compound & space group & method & remark & formation energy [eV per atom] & expt. \\
\hline
CNa₆Se & P-6m2 & PBE & doubtful: it includes the strain energy of another functional's geometry & 0.12 & - \\
ClK & P6₃/mmc & PBE & - & -1.94 & ClK (Fm-3m): formation enthalpy -436.5 kJ/mol, or -2.262 eV/atom (298 K) \\
NbO₄Sc & P-4m2 & PBEsol & - & -3.06 & - \\
ZnAl2O4 spinel & Fd-3m & optB88-vdW & doubtful: it includes the strain energy of another functional's geometry & -2.93 & formation enthalpy -2071 kJ/mol (298 K) \\
CGe₂Nb₂Sn & I-4m2 & r2SCAN & - & 0.23 & - \\
Sc₃Tl & Pm-3m & r2SCAN & - & -0.24 & - \\
Si₅Ta₃ & Pmmm & PBEsol & - & -0.29 & - \\
Cd2ZnCl6 & P-3m1 & r2SCAN+D3(BJ) & - & -1.36 & - \\